First-principles data

| formula | symmetry | system | theory | result |
|---|---|---|---|---|
| Fe9Ge | C2/m | at 5 GPa | r²SCAN | minimum optical phonon frequency ω_min at the Γ point (imaginary modes negative) 136.7 cm^-1 |
| HfSnO₄ | Pmmm | - | PET-OMAD-S (machine-learned potential) | minimum optical phonon frequency ω_min at the Γ point (imaginary modes negative) 36.57 cm^-1 |
| Cu₃SbS₄ | P4̄3m | - | PET-OMAD-S (machine-learned potential) | minimum optical phonon frequency ω_min at the Γ point (imaginary modes negative) 65.66 cm^-1 |
| Hg2AsI2 | P-1 | at 8 GPa | rVV10 | minimum optical phonon frequency ω_min at the Γ point (imaginary modes negative) 26.28 cm^-1 |
| RbNa₂As | Fm3̄m | - | PET-MAD-S 1.6 (machine-learned potential) | minimum optical phonon frequency ω_min at the Γ point (imaginary modes negative) 86.22 cm^-1 |
| K₂YBiS₄ | P2/m | +2.25% axial strain along [100] at fixed cross-section | r²SCAN | minimum optical phonon frequency ω_min at the Γ point (imaginary modes negative) 50.49 cm^-1 |
| Ti₃N | Cmmm | at the lattice parameters of Ti₃O | GGA-PBEsol | minimum optical phonon frequency ω_min at the Γ point (imaginary modes negative) 197.2 cm^-1; EPC constant λ 0.304; 300 K electron mean free path 5.854 nm |
| Ba₂ScO₃ | Immm | +1.5% axial strain along [001] at fixed cross-section | HSE | minimum optical phonon frequency ω_min at the Γ point (imaginary modes negative) 76.96 cm^-1 |
| Nb₆TiPt | Pm3̄ | - | PET-OMat-S (machine-learned potential) | minimum optical phonon frequency ω_min at the Γ point (imaginary modes negative) 95.62 cm^-1 |
| Y₂AsN | P4/mmm | - | PET-OMat-S (machine-learned potential) | minimum optical phonon frequency ω_min at the Γ point (imaginary modes negative) -190.6 cm^-1 |
| CsCl-type MnRh | - | +2.4% biaxial (110) strain at constant perpendicular cell length | CHGNet 0.3.0 (machine-learned potential) | minimum optical phonon frequency ω_min at the Γ point (imaginary modes negative) 83.74 cm^-1 |
| SrAg₃Ga | I4mm | - | r²SCAN | minimum optical phonon frequency ω_min at the Γ point (imaginary modes negative) 12.05 cm^-1 |
| CaS₃ | Aea2 | at the lattice parameters of SrS₃ | GGA-PBEsol | minimum optical phonon frequency ω_min at the Γ point (imaginary modes negative) -58.07 cm^-1 |
| Si₃SnO₆ | R3̄m | - | r²SCAN | minimum optical phonon frequency ω_min at the Γ point (imaginary modes negative) 128.5 cm^-1 |
| SnGeSe₄ | C2 | uniaxial [100] strain of -1% | GGA-PBEsol | minimum optical phonon frequency ω_min at the Γ point (imaginary modes negative) 39.44 cm^-1 |
| BaSbO3 | R3 | - | GGA-PBEsol | minimum optical phonon frequency ω_min at the Γ point (imaginary modes negative) 25.11 cm^-1 |
| TaZr₃Mo₃Al | R3 | - | GGA-PBEsol | minimum optical phonon frequency ω_min at the Γ point (imaginary modes negative) 102.4 cm^-1 |
| Pt₃Ag₂Cu | P3̄m1 | - | GGA-PBEsol | minimum optical phonon frequency ω_min at the Γ point (imaginary modes negative) 34.63 cm^-1 |
| PtS | P4₂/m | uniaxial [110] strain of -4.5% | r²SCAN | minimum optical phonon frequency ω_min at the Γ point (imaginary modes negative) 80.46 cm^-1 |
| AuAg | P6̄m2 | - | HSE12s | minimum optical phonon frequency ω_min at the Γ point (imaginary modes negative) 102.0 cm^-1 |
| MgGeAs2 | I-42d | at 4.5 GPa | PET-OMat-S+D3(BJ) (machine-learned potential) | minimum optical phonon frequency ω_min at the Γ point (imaginary modes negative) 44.07 cm^-1 |
| Y₂C electride | R3̄m | strained +1.5% in shear between [112̄0] and [11̄00] | HISS | minimum optical phonon frequency ω_min at the Γ point (imaginary modes negative) 130.1 cm^-1 |
| Ti₃NbIn₂ | P4/mmm | under 10 GPa | r²SCAN | minimum optical phonon frequency ω_min at the Γ point (imaginary modes negative) 102.9 cm^-1 |
| Cs₂AuCl | Fm3̄m | - | PET-OMat-S (machine-learned potential) | minimum optical phonon frequency ω_min at the Γ point (imaginary modes negative) 46.66 cm^-1 |
| RuAl₅ | P6̄2m | - | GGA-PBEsol | minimum optical phonon frequency ω_min at the Γ point (imaginary modes negative) 134.9 cm^-1; phonon contribution to the basal-plane electrical resistivity at 300 K 34.38 μΩ-cm; e-ph resistivity at 300 K (I ∥ c) 32.75 μΩ-cm; EPC constant λ 0.471; 300 K electron mean free path 5.584 nm |
| Sr₃Ca₃SiS₈ | R3̄m | - | GGA-PBEsol | minimum optical phonon frequency ω_min at the Γ point (imaginary modes negative) 72.02 cm^-1 |
| Pt3Au2 | P-3m1 | +3% biaxial strain in the (11-20) plane, other dimensions held | EAM (force field) | minimum optical phonon frequency ω_min at the Γ point (imaginary modes negative) 32.61 cm^-1 |
| stannite Cu₂CdSnS₄ | - | uniaxial [001] strain of +2.4% | r²SCAN | minimum optical phonon frequency ω_min at the Γ point (imaginary modes negative) 62.10 cm^-1 |
| Ba₂YO₃F | P4/nmm | - | GGA-PBEsol | minimum optical phonon frequency ω_min at the Γ point (imaginary modes negative) -40.28 cm^-1; orientationally averaged electronic relative permittivity εr,∞ 3.777; mean long-wavelength refractive index 1.944; birefringence (ne − no) -0.027 |
| L12 Ni₃Sn | - | uniaxial [001] strain of -0.8% | r²SCAN | minimum optical phonon frequency ω_min at the Γ point (imaginary modes negative) 146.9 cm^-1 |
| SrMgS₂O₈ | R3̄ | - | GGA-PBEsol | minimum optical phonon frequency ω_min at the Γ point (imaginary modes negative) 93.38 cm^-1; orientationally averaged electronic relative permittivity εr,∞ 2.796; mean long-wavelength refractive index 1.672; birefringence (ne − no) -0.028 |
| Fe₂O₅ | C2/m | at the lattice parameters of Ru₂O₅ | PET-OMat-S (machine-learned potential) | minimum optical phonon frequency ω_min at the Γ point (imaginary modes negative) 136.4 cm^-1 |